First-principles data

At the r2SCAN+rVV10 level, (2×1) Ge(100) with H on every dimer atom, one each, plus 2.3 adsorbed HCl per nm² (1.28 nm² surface cell) (remark: a rebuilt layer, which a real surface needn't reach; this method missed its lab check on level shifts) shows a shift of the vacuum level from the unmodified surface (against the potential deep in the slab) of 0.63 eV.
According to rev-vdW-DF2//r2SCAN+rVV10, initially clean m-ZrO2(001) after O → 2 Cl exchange at 5.6 O/nm² (rearranged structure) (1.07 nm² surface cell) (remark: a rebuilt layer, which a real surface needn't reach) has a shift of the vacuum level from the unmodified surface (against the potential deep in the slab) of 0.75 eV.